First-principles data

PBEsol ΔSCF on r²SCAN+rVV10 geometries run on clean Pt(111), surface Pt atom (bonded to 9 Pt, and to Cl of the adsorbate; 0.1 Å above the adsorbate-free surface's top heavy atom; one of 2 alike) beside intact adsorbed HfCl4, θ = 0.94 nm⁻² (remark: its lab check passed, but had no case like this) finished: Pt 4f7/2 core-level binding energy (CLBE, Fermi-level reference, aligned to one measured peak) = 71.06 eV, Pt 4f7/2 binding energy shift relative to the substrate peak = 0.00 eV